Calculated properties

When Na substituting for Sc in ScTe in P63/mmc (1 in 16) is calculated with PBEsol, the substitution energy E<sub>sub</sub> is 0.31 eV.
We ran r2SCAN on YAuSi in Pnma, No. 62 and found that its electronic density of states near the Fermi level (within about 0.4 eV) is 0.338 states/eV per atom.
We ran HSE06 on BaPdZn<sub>2</sub> in Cmcm, No. 63 (remark: doubtful: it includes the strain energy of another functional's geometry) and found that its formation energy per atom is -0.51 eV atom⁻¹.
We ran HSE06 on the (110) surface of HfIr<sub>2</sub>Zn in Fm-3m, No. 225 (8.8 Å film) and found that its E<sub>vac</sub> − E<sub>F</sub> is 4.53 eV.
We ran PBEsol on the (010) surface of La<sub>2</sub>IrPd in P2<sub>1</sub>/m, No. 11 (4.4 Å film) and found that its surface energy σ is 0.95 J/m^2.
When BaLaPt<sub>8</sub>B<sub>2</sub> in P6/mmm, No. 191 is calculated with r2SCAN, the electronic density of states near the Fermi level (within about 0.4 eV) is 0.383 states/eV per atom.
When InSbTe<sub>3</sub> in P2/m, No. 10 is calculated with r²SCAN+D3(BJ), the crystallographic density D<sub>x</sub> is 6.449 g/cc, the average nearest-neighbour interatomic distance is 2.968 Å, the a-axis lattice constant is 7.354 Å, the unit-cell parameter b is 4.248 Å, the unit-cell parameter c is 10.50 Å and the conventional unit cell angle β is 103.5 °.
We ran HSE06 on the (101) surface of CaFe2Si2 in I4/mmm (3.6 Å film) and found that its E<sub>vac</sub> − E<sub>F</sub> is 4.94 eV.
When the (110) surface of Ti2RuNiSb2 in I-42d (4.2 Å film) is calculated with r2SCAN, the E<sub>vac</sub> − E<sub>CBM</sub> is 3.96 eV.
We ran r²SCAN+SOC on a neutral Pd interstitial (Pd<sub>i</sub>) in Pd<sub>3</sub>Sb<sub>2</sub> in Ibam, No. 72 (30-atom cell) and found that its electronic density of states near the Fermi level (within about 0.4 eV) is 0.383 states/eV per atom.
When NiSe<sub>2</sub> in P-3m1, No. 164 is calculated with optB86b-vdW, the electronic density of states near the Fermi level (within about 0.2 eV) is 0.490 states/eV per atom and the ⟨v<sub>F</sub>⟩ is 5.109 10⁵ m/s.
We ran HSEsol on Mg2Zn2CdO5 in Imm2 (remark: doubtful: it includes the strain energy of another functional's geometry) and found that its Mg<sub>2</sub>Zn<sub>3</sub>O<sub>5</sub>–Mg<sub>2</sub>Cd<sub>3</sub>O<sub>5</sub> mixing energy (Imm2 endmembers as reference) is 5.755 meV atom⁻¹.
When the (010) surface of Ti2AgAl3 in Cmmm (12.4 Å film) is calculated with HSE06, the calculated E<sub>g</sub> is 0.00 eV.
When substitutional Ga on the Sn site (Ga<sub>Sn</sub>) in InSnSb in P3m1, No. 156 (16.7% Ga) is calculated with LDA, the electronic density of states near the Fermi level (within about 0.4 eV) is 0.399 states/eV per atom.
When the (11-20) surface of LaScO<sub>3</sub> in P-6m2, No. 187 (11.9 Å film) is calculated with mBEEF, the IP is 5.34 eV.
When substitutional Li on the Ga site (Li<sub>Ga</sub>) in Mo<sub>2</sub>GaC MAX phase (1 in 8) is calculated with r2SCAN, the electronic density of states near the Fermi level (within about 0.4 eV) is 0.517 states/eV per atom.
We ran LDA on the (10-10) surface of CsIBr2 in R-3m (7.4 Å film) and found that its E<sub>vac</sub> − E<sub>CBM</sub> is 4.29 eV.
When a two-dimensional (2D) nanosheet of InSb<sub>3</sub>S<sub>6</sub> in P2<sub>1</sub>/m, No. 11 (2 layers) is calculated with HISS+SOC (remark: doubtful: the cells may differ in a second way, such as a distortion that only some of them made, so their differences needn't come from the stated change), the E<sub>vac</sub> − E<sub>CBM</sub> is 4.45 eV.
We ran optB86b-vdW on the (001) surface of HfMoGe in Pnma, No. 62 (4.1 Å film) and found that its electronic density of states near the Fermi level (within about 0.2 eV) is 0.933 states/eV per atom.
We ran PBEsol+SOC on Y<sub>2</sub>Co<sub>2</sub>IrRh in C2/m, No. 12 (remark: not the ground state) and found that its electronic density of states near the Fermi level (within about 0.4 eV) is 1.039 states/eV per atom, its maximum atom-resolved spin moment is 0.700 μB and its maximum absolute m<sub>orb</sub> over all atomic sites is 0.073 μB.
We ran r2SCAN on substitutional P on the As site (P<sub>As</sub>) (site 3 of 3) in Ba<sub>2</sub>Au<sub>3</sub>CuAs<sub>4</sub> in C222, No. 21 (1 in 12) and found that its substitution energy E<sub>sub</sub> is 0.05 eV.
We ran HSEsol on Mg<sub>2</sub>AgInS<sub>4</sub> in Cm, No. 8 and found that its calculated E<sub>g</sub> is 1.62 eV.
We ran r2SCAN on the (110) surface of TiNiCuAl in F-43m (10.4 Å film) and found that its electronic density of states near the Fermi level (within about 0.2 eV) is 0.585 states/eV per atom.
When Zr<sub>3</sub>TiSe<sub>12</sub> in Cm, No. 8 is calculated with HSE06+D3, the crystallographic density D<sub>x</sub> is 5.585 g/cc, the average nearest-neighbour interatomic distance is 2.500 Å, the a-axis lattice constant is 10.74 Å, the unit-cell parameter b is 7.395 Å, the unit-cell parameter c is 10.38 Å and the conventional unit cell angle β is 113.7 °.